First-principles data

Within GGA-PBEsol, trigonal PbSbAsO6 (P312) is found to have an atomic volume of 13.7 A^3/atom.
Within LDA, a (11-20) slab of CuPt-type GaInAs2 (6.2 Å film) is found to have an electron affinity (EA) of 4.87 eV.
tetragonal PbWS4 (I4_1/a) was studied in GGA-PBEsol, where its atomic volume equals 24.5 A^3/atom.
Within PBE+D3(BJ), a sheet of In2SeS (P21/m) (2 layers) is found to have an IP of 5.60 eV.
Within LDA, the neutral H interstitial (H_{i}) in tetragonal sodium iron arsenide (P4/nmm) (24-atom cell) is found to have a DOS within ~0.4 eV of EF of 0.496 states/eV per atom.
Within r²SCAN, a (11-20) slab of rhombohedral Sn2GeSi (R3m) (8.6 Å film, hydrogen-capped) is found to have an electron affinity (EA) of 3.40 eV.
The (10-10) surface of cinnabar HgTe (P3121) (10.9 Å film) was studied in SevenNet-l3i5 (machine-learned potential), where its specific surface energy equals 0.09 J/m².
The (001) surface of Co3Cu2 (Immm) (19.0 Å film) was studied in GGA-PBE, where its E_vac − EF equals 4.50 eV.